DFT (PBEsol) run on clean Rh(111), band of the bend of SiH bonded to three Rh (2 modes per cell) at the reacting site after the step SiH2Cl* → SiH2* + Cl* (earlier: SiH2Cl2 dissociates at its bond to Cl), slab model with a cell area of 1.0 nm² (remark: such values missed their lab check in r2SCAN+rVV10; the product may have lower forms) finished: harmonic vibrational frequency (intensity-weighted average) = 477 cm-1